Task: estimate the r2SCAN meta-GGA result for a neutral missing tin atom (next to 12 Pd) in Pd7Au6Sn3 [P4/mmm, no. 123] (periodic cell with 32 atoms).
Answer: mean outward shift of the defect site's first shell of neighbours -0.030 Å and largest shift of a host atom 0.151 Å

Task: estimate the DD-r2SCANH result for Cu substituting for In (site 1 of 2) in monoclinic InVO4 [C2/m] (1 in 4).
Answer: calculated gap between filled and empty levels 2.945 eV, net spin moment of the cell 2 μB and largest spin moment on one atom 1.196 μB

Task: estimate the r2SCAN meta-GGA result for a (100)-cut slab of Ca2Au2Al (≈15-Å-thick layer, indices in the ordered crystal's lattice basis).
Answer: density of states within about 0.2 eV of the Fermi level 0.476 states/eV per atom

Q: What does r2SCAN meta-GGA give for a neutral missing rhodium atom in RhSbO4 [I41md, no. 109] (periodic cell with 24 atoms)?
A: The mean outward shift of the defect site's first shell of neighbours is 0.080 Å and the largest shift of a host atom is 0.132 Å.

Task: estimate the HSE06 hybrid DFT result for the (010) surface of Ag3Al5 [Cm] (7.3 Å film) (remark: doubtful: it includes the strain energy of another functional's geometry).
Answer: surface energy 0.98 J/m²

Task: estimate the r2SCAN meta-GGA result for LaPt4Zn6 [P-6m2, no. 187].
Answer: lattice constant a 7.274 Å and lattice constant c 4.062 Å

Q: What does HSE12s give for a (001) slab of Ag2CuIn4 [C2/m, no. 12] (thickness t = 10.8 Å) (remark: doubtful: it includes the strain energy of another functional's geometry)?
A: The surface energy is 0.62 J/m².

Q: What does PET-OMAD-S (machine-learned potential) give for ordered Cd0.6Zn0.4Te [Cm, no. 8] (remark: without LO-TO splitting)?
A: The highest zone-center phonon is 181 cm⁻¹.

Task: estimate the HSE06 hybrid DFT result for a neutral missing nitrogen atom (next to 5 Al and 1 Ti) in TiAl3N4 [I4/mmm, no. 139] (periodic cell with 40 atoms).
Answer: density of states within about 0.4 eV of the Fermi level 0.188 states/eV per atom

Q: What does HSE06 hybrid DFT give for a 2D slab of Bi5SbS3Te6 (remark: doubtful)?
A: The electron affinity is 4.32 eV.

Task: estimate the PET-OMAD-S (machine-learned potential) result for Ba2HfSe4 [I4/mmm, no. 139].
Answer: bulk modulus 51 GPa

Task: estimate the PET-OMAD-S (machine-learned potential) result for Y5RhAu4 [P4/mmm].
Answer: lowest optical phonon at the zone centre (negative if imaginary) 31.22 cm⁻¹

Q: What does MS-B86bl give for the (100) surface of Pt2AuGa2 [P4/mbm] (14.8 Å film) (remark: doubtful: it includes the strain energy of another functional's geometry)?
A: The surface energy is 1.33 J/m².

Q: What does DFT-LDA give for a (110)-cut slab of Hf2ZnIn (thickness ~8 Å, Mg replacing the outermost In atoms)?
A: The calculated band gap is 0.00 eV.

Q: What does AM05 give for a neutral missing hafnium atom (site 2 of 2) in Hf2WIrO8 [Cmm2, no. 35] (24-atom supercell, elemental reference states) (remark: doubtful: it includes the strain energy of another functional's geometry)?
A: The formation energy is 7.56 eV.

Task: estimate the TM result for Bi substituting for S (5-fold site) in BaLaAgS3 [Cmcm] (1 in 18) (remark: doubtful: it includes the strain energy of another functional's geometry).
Answer: substitution energy 3.37 eV